DFT results

## MoN2 in P6_3/mmc, hexagonal
PBE results
wavenumber of the lowest-lying optical phonon at the Brillouin zone centre (negative if imaginary): 159.7 cm^-1

## C2Cd6PtRu in P4/mmm, tetragonal
MACE-MPA-0 (machine-learned potential) results
mean atomic volume: 18.0 Å³/atom